Simulation summary

According to DFT-LDA, the (100) surface of Np2Pt2In [P4/mbm] (11.4 Å film) has a WF of 3.50 eV.